First-principles data

crystal, case, functional, a_iso(¹⁴N) [MHz], ¹⁴N anisotropic hyperfine constant b (A∥ = a + 2b) [MHz], ¹⁴N nuclear quadrupole coupling constant [MHz], quadrupole asymmetry parameter, site spin magnetisation (Voronoi-cell integration) [electrons], s-projected spin magnetization within the atom's PAW sphere [electrons]
aluminum nitride (AlN), "Hf–vacancy complex (HfAl–VN), charge +1, spin 1/2, about Cs symmetry, nucleus: N with 4 Al at 1.88 to 1.91 Å, 3.57 Å from the atom with the most spin, mean of 2 alike", hybrid DFT (HSE06), 5.72, 0.76, 0.46, 0.18, 0.015, 0.002